{"formula": "amorphous-phase InGaZnO4", "case": "In atom (neighbours O at 2.18, 2.20, 2.22, 2.22, 2.25 and 2.32 Å; nearest metal Zn at 3.06 Å; 3.92 Å from the defect) at an O vacancy (charge +1; the missing O was bonded to 2 In and 2 Zn; nearest metals In at 2.1 Å, Zn at 2.4 Å, In at 2.4 Å, Zn at 2.8 Å and Zn at 3.8 Å)", "xc": "HSE06 on r2SCAN geometries", "remark": "not checked against measurements; a learned potential made the glass; it may ionize in a larger cell; this method's Ga and In couplings were 30 to 70% too small in two measured radicals; the isotropic part lacks core polarization; this form is never the stable one in HSE06", "¹¹⁵In Fermi contact hyperfine coupling [MHz]": 412, "weakest principal hyperfine coupling to the indium-115 nucleus [MHz]": 408, "second-strongest principal hyperfine coupling to the indium-115 nucleus [MHz]": 408, "principal hyperfine parameter A_ii of ¹¹⁵In (largest in magnitude) [MHz]": 420}